Computed values

1. ZnTiF6 (Fm-3m): SevenNet-0+D3(BJ) (machine-learned potential) volume 15 Å³ per atom
2. HfTaIn4 (P4/mmm, no. 123), under biaxial strain of +1% in the (001) plane: rev-vdW-DF2 volume 23 Å³ per atom
3. Ag2HgSiSTe3 (Cm, no. 8): r²SCAN+D3(BJ) volume 28 Å³ per atom
4. Be6S5O (P31m, no. 157), under biaxial strain of -0.8% in the (0001) plane: DFT (r2SCAN) volume 13 Å³ per atom
5. ScAgSe2 (R3m, no. 160), ε_[0001] = -1.5%, uniaxial: DFT (r2SCAN) volume 24 Å³ per atom
6. RbBrF6 (R-3m, no. 166): r²SCAN+D3(BJ)-ATM volume 16 Å³ per atom
7. W3NbSi8 (P4/mmm, no. 123): r²SCAN+SOC volume 14 Å³ per atom
8. InGaSTe2 (Cc, no. 9), under biaxial strain of -1.5% in the (001) plane: DFT (LDA) volume 29 Å³ per atom